Computed values

Crystal  Space group  System  Method  Remark  Result
AlN₂Sc  R3̄m  at 5 GPa  vdW-DF-cx  -  mean atomic volume 9.7 Å³ per atom
C₃Ge₂Si₅  I4̄m2  +0.8% biaxial strain in the (001) plane  PBEsol  -  mean density of states in a window of roughly ±0.2 eV centred on EF 0.151 states/eV per atom; average in-plane stress (tensile positive) 1.425 GPa
As₄GaIn₄N  Imm2  -  r2SCAN+SOC  doubtful: it includes the strain energy of another functional's geometry  formation energy from the elements -0.21 eV/atom
CaLi₂Se₂  P3̄m1  -  PBEsol+D3(BJ)  -  CBM effective mass 0.59 m_e
CoP₂RhSr  I4̄m2  -  PBEsol  -  calculated bandgap energy 0.00 eV
Sr6S5Se  C2/m  +1.5% biaxial strain in the (001) plane  HSE06  -  softest optical mode frequency at q = 0 (negative if unstable) 91.95 cm⁻¹
VP₄ (vanadium tetraphosphide)  C2/c  -  HSE06  -  softest optical mode frequency at q = 0 (negative if unstable) 119.6 cm⁻¹
ZnSiN₂ (zinc silicon nitride)  R3m  -  BLYP+D3(BJ)  -  calculated lowest direct band-gap energy E_dir 0.850 eV
TiTaW2  Pmmm  -  HSE06  -  mean atomic volume 16.4 Å³ per atom
AuCsO₂  C2/m  -  HSE06  -  formation energy from the elements -0.62 eV/atom
VHfMoC3  P-3m1  -  LDA  doubtful: it includes the strain energy of another functional's geometry  formation energy from the elements -0.46 eV/atom
HgSc₈ZnZr₂  I4/mmm  +2% uniaxial strain along [110]  mBEEF  -  mean density of states in a window of roughly ±0.4 eV centred on EF 1.277 states/eV per atom